Calculated properties

DFT (r2SCAN) run on Ag4CaP2 [Cmmm, No. 65], at 2.5 GPa finished: DOS near E_F (about ±0.2 eV) = 0.236 states/eV per atom
DFT (PBEsol) run on GeLaRh [I41md, No. 109] finished: DOS near E_F (about ±0.2 eV) = 0.625 states/eV per atom, arithmetic mean of the Voigt and Reuss shear moduli = 18.25 GPa, modulus of elasticity (Hill average) = 51.76 GPa, C11 = 140.9 GPa, C12 = 65.91 GPa, C13 = 99.90 GPa
DFT (r2SCAN) run on Co2IrNiZr2 [C2/m, No. 12] finished: DOS near E_F (about ±0.2 eV) = 1.160 states/eV per atom
DFT (PBEsol) run on GaMgPt2 [I4/mmm, No. 139] finished: DOS near E_F (about ±0.2 eV) = 0.207 states/eV per atom, average v_F = 10.99 10⁵ m/s, arithmetic mean of the Voigt and Reuss shear moduli = 61.43 GPa, modulus of elasticity (Hill average) = 164.7 GPa, C11 = 220.3 GPa, C12 = 169.8 GPa
WC run on MoNiPtTa [Pmmm, No. 47] finished: DOS near E_F (about ±0.2 eV) = 0.773 states/eV per atom, average v_F = 3.693 10⁵ m/s
HISS run on InSb2Sn [Cmmm, No. 65] finished: DOS near E_F (about ±0.2 eV) = 0.506 states/eV per atom, average v_F = 8.480 10⁵ m/s
DFT (PBEsol) run on Si5C3 [R3m], +2% uniaxial strain along [0001], other dimensions held finished: DOS near E_F (about ±0.2 eV) = 0.240 states/eV per atom, strain-induced change in total energy = 5.173 meV atom⁻¹, σ_uniaxial (tensile > 0) = 6.108 GPa
DFT (PBEsol) run on SScTi [P4/nmm, No. 129] finished: DOS near E_F (about ±0.2 eV) = 0.960 states/eV per atom, degree of spin polarisation around E_F = -18.25 %, arithmetic mean of the Voigt and Reuss shear moduli = 55.97 GPa, modulus of elasticity (Hill average) = 142.6 GPa, C11 = 159.5 GPa, C12 = 116.6 GPa
DFT (r2SCAN) run on AsBaHHg [P4/nmm, No. 129], -1% biaxial strain in the (001) plane finished: DOS near E_F (about ±0.2 eV) = 0.080 states/eV per atom, strain-induced change in total energy = 1.041 meV atom⁻¹, average in-plane stress (tensile positive) = -0.713 GPa
hybrid DFT (HSE06) run on Ge2Si4Ti2W [C222, No. 21] finished: DOS near E_F (about ±0.2 eV) = 0.222 states/eV per atom
DFT (PBEsol) run on Al2Ga2La [I4/mmm, No. 139] finished: DOS near E_F (about ±0.2 eV) = 0.417 states/eV per atom, direction-averaged Drude plasma frequency = 5.209 eV, basal-plane Drude plasma energy ħω_p = 4.804 eV, intraband plasma energy for polarisation parallel to the c axis = 5.935 eV, ⟨ρλ⟩ (orientational average) = 12.90 10⁻¹⁶ Ω m², basal-plane resistivity scaling figure of merit (ρ_0λ) = 14.90 10⁻¹⁶ Ω m²
hybrid DFT (HSE06) run on CTaTiZn [R3m, No. 160] finished: DOS near E_F (about ±0.2 eV) = 0.453 states/eV per atom, average v_F = 4.142 10⁵ m/s
DFT (PBEsol) run on GeORu2 [R3m, No. 160] finished: DOS near E_F (about ±0.2 eV) = 0.766 states/eV per atom, average v_F = 2.756 10⁵ m/s
r2SCAN+D3(BJ) run on S4Te2Zr3 [P3m1, No. 156], -2% biaxial strain in the (0001) plane finished: DOS near E_F (about ±0.2 eV) = 0.244 states/eV per atom, strain-induced change in total energy = 9.014 meV atom⁻¹, average in-plane stress (tensile positive) = -2.917 GPa
r2SCAN+rVV10 run on AuNbTi [P-3m1, No. 164] finished: DOS near E_F (about ±0.2 eV) = 0.635 states/eV per atom
DFT (r2SCAN) run on Mo2W [Fmmm, No. 69], on the lattice of NbMo2 finished: DOS near E_F (about ±0.2 eV) = 0.534 states/eV per atom, average v_F = 7.206 10⁵ m/s